{"compound": "tetragonal WPd₄", "space_group": "I4/m", "method": "EV93", "remark": "doubtful: the average over energy may be far from the value at the Fermi level itself, and can even change the other way", "DOS within ~0.2 eV of E_F [states/eV per atom]": 0.750}
{"compound": "tetragonal NiPd₅Si₃", "space_group": "I-4m2", "method": "HISS", "DOS within ~0.2 eV of E_F [states/eV per atom]": 0.339}
{"compound": "tetragonal Hf₂AuNiCu₂In₂", "space_group": "P-4m2", "method": "DFT (PBEsol)", "DOS within ~0.2 eV of E_F [states/eV per atom]": 0.227, "isotropic shear modulus μ (Hill approximation) [GPa]": 50.02, "Hill Young's modulus E_H [GPa]": 134.8, "elastic tensor component C11 [GPa]": 234.3, "elastic tensor component C12 [GPa]": 73.99, "elastic tensor component C13 [GPa]": 134.2}
{"compound": "rhombohedral Zr₂Co₃Ni", "space_group": "R-3m", "method": "mBEEF", "DOS within ~0.2 eV of E_F [states/eV per atom]": 1.222}